| compound | symmetry | system | measured | method | remark | EA [eV] |
|---|---|---|---|---|---|---|
| trigonal Ge2Sc2Se5 | P-3m1, #164 | two-dimensional (2D) nanosheet, number of layers: 1 | - | HSE | - | 4.71 |
| Ga2AlPAs2 | Imm2 | (010) surface, 11.9 Å film | - | PBEsol+D3 | - | 4.29 |
| CdZnTe2 | I-42d | (110) surface, 11.1 Å film | - | GGA-PBEsol | - | 3.71 |
| monoclinic ScBiSb2Te6 | Pm, #6 | two-dimensional (2D) nanosheet, number of layers: 1 | - | PBE+D3(BJ) | doubtful | 4.47 |
| GaAlP2 | R3m | (11-20) surface, 7.8 Å film | - | GGA-PBE | - | 4.22 |
| (100) tetragonal Cd2ZnSSe2 surface | I-4m2, #119 | 10.5 Å thick | - | HSE06@PBE | - | 4.04 |
| (11-20) hexagonal KSn2AsBr2 surface | P-6m2, #187 | 8.3 Å thick | - | HSE | - | 3.37 |
| (10-10) B4 magnesium oxide surface | - | 17.2 Å thick | MgO (rocksalt, Fm-3m): electron affinity 0.85 eV (300 K) | GGA-PBEsol | - | 2.57 |
| monoclinic ordered WS0.5Se1.5 | C2/m, #12 | two-dimensional (2D) nanosheet, number of layers: 1 | - | PBE+D3(BJ) | doubtful | 3.37 |
| (110) thortveitite-type magnesium pyrophosphate surface | - | 15.0 Å thick | - | GGA-PBE | - | 2.32 |
| (010) monoclinic hafnium tin oxide HfSnO4 surface | P21/m, #11 | 6.9 Å thick | - | GGA-PBEsol | - | 4.06 |
| (11-20) trigonal ordered CdS0.5Se0.5 surface | P3m1, #156 | 8.4 Å thick | - | GGA-PBEsol | - | 4.27 |
| Ag2S | Cmcm | (100) surface, 4.6 Å film | Ag2S (P21/c): electron affinity 3.66 eV | GGA-PBEsol | - | 3.53 |
| (010) orthorhombic tin monosulfide surface | Pnma, #62 | 4.0 Å thick | SnS (Pnma): electron affinity 3.65 eV (single crystal, 300 K, XPS and IPES) | GGA-PBE | - | 3.89 |
| Bi2OS2 | - | two-dimensional (2D) nanosheet | - | r²SCAN | - | 4.00 |
| (100) tetragonal magnesium mercury telluride MgHg2Te3 surface | I-4m2, #119 | 9.2 Å thick | - | HSE06@PBE | - | 3.94 |